Calculated properties

formula; symmetry; theory; remark; result
Ti2ZnGe; I4/mmm; DFT-PBEsol; -; "elastic constant C13 103.5 GPa; elastic constant C33 201.1 GPa; elastic constant C44 114.4 GPa; Drude plasma energy (mean over directions) 4.253 eV; Drude plasma energy (in the basal plane) 4.516 eV; Drude plasma energy (along c) 3.672 eV"
Li2CdSiSe4; I-4; DFT-PBEsol; -; "elastic constant C13 31.66 GPa; elastic constant C33 47.79 GPa; elastic constant C44 20.41 GPa; Poisson's ratio (Hill average) 0.329; longitudinal speed of sound in a polycrystal 3.637 km/s; transverse speed of sound in a polycrystal 1.837 km/s"
Eu2Cu2SiGe; P-6m2; DFT-HSE06; doubtful: it relaxed to a cell whose proportions differ from the given one's by over 8%; "elastic constant C13 31.86 GPa; elastic constant C33 71.61 GPa; elastic constant C44 34.79 GPa; largest spin moment on one atom 6.923 μB; Poisson's ratio (Hill average) 0.282; longitudinal speed of sound in a polycrystal 3.821 km/s"
Sr2Li2MgO2Se2; I4/mmm; DFT-PBEsol; -; "elastic constant C13 28.25 GPa; elastic constant C33 80.82 GPa; elastic constant C44 43.54 GPa; Poisson's ratio (Hill average) 0.194; longitudinal speed of sound in a polycrystal 5.332 km/s; transverse speed of sound in a polycrystal 3.287 km/s"
Sr2PdAg; P4/mmm; DFT-HSE06; -; "elastic constant C13 19.96 GPa; elastic constant C33 53.81 GPa; elastic constant C44 14.24 GPa; Poisson's ratio (Hill average) 0.291; longitudinal speed of sound in a polycrystal 3.072 km/s; transverse speed of sound in a polycrystal 1.668 km/s"
CdCo2O3; P3m1; DFT-PBEsol; not the ground state; "elastic constant C13 98.83 GPa; elastic constant C33 203.1 GPa; elastic constant C44 6.87 GPa; largest spin moment on one atom 2.369 μB; Poisson's ratio (Hill average) 0.446; longitudinal speed of sound in a polycrystal 4.884 km/s"
Ba5Bi2OTe; P4/mmm; DFT-PBEsol; -; "elastic constant C13 17.80 GPa; elastic constant C33 60.60 GPa; elastic constant C44 13.77 GPa; Poisson's ratio (Hill average) 0.266; longitudinal speed of sound in a polycrystal 3.119 km/s; transverse speed of sound in a polycrystal 1.762 km/s"
RbMg2BO3Br2; R32; DFT-PBEsol; -; "elastic constant C13 18.06 GPa; elastic constant C33 29.16 GPa; elastic constant C44 5.44 GPa; Poisson's ratio (Hill average) 0.328; longitudinal speed of sound in a polycrystal 4.163 km/s; transverse speed of sound in a polycrystal 2.108 km/s"
GeBi2S4; R-3m; rVV10; -; "elastic constant C13 24.45 GPa; elastic constant C33 48.94 GPa; elastic constant C44 23.73 GPa; Poisson's ratio (Hill average) 0.247"
ZrRh2Au; P4/mmm; DFT-PBEsol; -; "elastic constant C13 173.8 GPa; elastic constant C33 322.4 GPa; elastic constant C44 131.4 GPa; Poisson's ratio (Hill average) 0.295; longitudinal speed of sound in a polycrystal 5.237 km/s; transverse speed of sound in a polycrystal 2.821 km/s"
NaGeP; R3m; vdW-DF; -; "elastic constant C13 15.33 GPa; elastic constant C33 58.54 GPa; elastic constant C44 14.90 GPa; Poisson's ratio (Hill average) 0.223; longitudinal speed of sound in a polycrystal 4.707 km/s; transverse speed of sound in a polycrystal 2.810 km/s"
CaRuGa2; P4/mmm; SOGGA11; -; "elastic constant C13 48.11 GPa; elastic constant C33 120.8 GPa; elastic constant C44 48.92 GPa; Poisson's ratio (Hill average) 0.248; longitudinal speed of sound in a polycrystal 4.724 km/s; transverse speed of sound in a polycrystal 2.735 km/s"